K2CaCu2Ge2Se6 (C2) by the study of doping limits (r2SCAN, against HSE06's band edges) → EF − EV at the p-type doping limit 0.68 eV, n-type doping limit below the CBM 1.23 eV, doping limit (lesser of n-type and p-type) 0.68 eV